Simulation summary

DFT-LDA gives C₁₂H₁₂Br₂Cl₂CuN₂ (P1̄) (-1.5% isotropic strain within the (001) plane) a largest spin moment on one atom of 0.439 μB.
MACE-MPA-0 (machine-learned potential) gives V₇Sn (I4/mmm) a volume of 14.3 Å³/atom.
r2SCAN meta-GGA gives a nanosheet of WReSeS₃ (uniaxially strained by +2% along a shortest lattice vector, transverse dimensions unchanged) a mean distance to the nearest neighbour of 2.408 Å, a height between the outermost atoms of 3.220 Å, a shortest distance from Re to its first shell of neighbours of 2.363 Å and a longest distance from Re to its first shell of neighbours of 2.537 Å.
mBEEF gives BiSeO (I4/mmm) a formation energy of -0.76 eV/atom.
GGA-PBEsol predicts that Sr2NCl (R-3m) (remark: doubtful) has a hole mass (harmonic mean over directions) of 2.299 m_e.
r2SCAN meta-GGA predicts that Gd₂O₃ (P4̄m2) (remark: doubtful: it includes the strain energy of another functional's geometry) has an energy relative to the C2/m structure of 213.9 meV/atom.
GGA-PBEsol predicts that stannite Cu2ZnSiS4 (I-42m) (-1.6% biaxial strain in the (110) plane) has an onset of strong absorption (10 per μm) of 2.611 eV, a reflectance at 589 nm of 27.84 %, a refractive index at 589 nm of 3.224, an extinction coefficient at 589 nm of 0.174, a refractive index at 193 nm of 2.454 and an extinction coefficient at 193 nm of 1.797.
HSE06 hybrid DFT gives Mg₃In₂O₆ (R3m) a lattice constant a of 3.421 Å, a lattice constant c of 41.40 Å, a density of 4.732 g/cm³ and a mean distance to the nearest neighbour of 1.999 Å.
PET-OMat-S (machine-learned potential) predicts that TiNb₂Si₂C₅ (P3m1) has a volume of 12.6 Å³/atom.
BEEF-vdW predicts that Au6In2Ag (C2/m) has a volume of 19.8 Å³/atom.
PBEsol+D3(BJ) gives C4H4O2 (P21) (at 0.5 GPa) a mean electron effective mass of 1.84 m_e.
rVV10 gives C2H6Se6 (P21/c) a hole mass (harmonic mean over directions) of 1.761 m_e.
HSE06 hybrid DFT gives RbMgBiCl₆ (P312) (at p = 1.5 GPa) a volume of 29.9 Å³/atom.
PBEsol+U gives MnZrF₆ (R3̄) (remark: doubtful: it relaxed to a cell whose proportions differ from the given one's by over 8%) a shear modulus (Hill average) of 22.41 GPa, a Young's modulus (Hill average) of 53.28 GPa, an elastic constant C11 of 48.03 GPa, an elastic constant C12 of 2.36 GPa, an elastic constant C13 of 29.33 GPa and an elastic constant C33 of 72.72 GPa.
PET-OMAD-S (machine-learned potential) gives Pb3Hg5Te8 (P3m1) a formation energy of -0.12 eV/atom.
r2SCAN meta-GGA gives TaNb₃As₂Bi₂ (Cm) a mean distance from the Bi site to its 6 nearest neighbours of 2.895 Å.
MS-B86bl predicts that AuCu2AsSe4 (P-42m) has a density of states within about 0.2 eV of the Fermi level of 0.664 states/eV per atom.
rev-vdW-DF2 predicts that Hf4ZrS6Se4 (P3m1) (at 2 GPa) has a mean electron effective mass of 0.49 m_e.
HSE06+D3 predicts that Sn₂PtS₃Se₃ (P3m1) (-1.6% isotropic strain within the (0001) plane) has a lattice constant a of 3.628 Å, a lattice constant c of 18.05 Å, a density of 6.181 g/cm³, a mean distance to the nearest neighbour of 2.533 Å, a shortest distance from Se to its first shell of neighbours of 2.470 Å and a longest distance from Se to its first shell of neighbours of 2.649 Å.
r2SCAN meta-GGA gives NaSrSb (P6₃/mmc) a volume of 31.9 Å³/atom.
PET-MAD-S 1.6 (machine-learned potential) predicts that RbAg₃Cl₆ (Cmmm) has a volume of 26.8 Å³/atom.
AM05 gives TiVCSi (P3̄m1) a density of states within about 0.2 eV of the Fermi level of 0.423 states/eV per atom.
PET-OMat-S (machine-learned potential) gives MnCo₄Ga₃ (Pmmm) a lowest optical phonon at the zone centre (negative if imaginary) of 88.60 cm⁻¹.
DFT-LDA gives CaPbTl₂Se₂I₂ (R3m) a hole mass (harmonic mean over directions) of 0.341 m_e.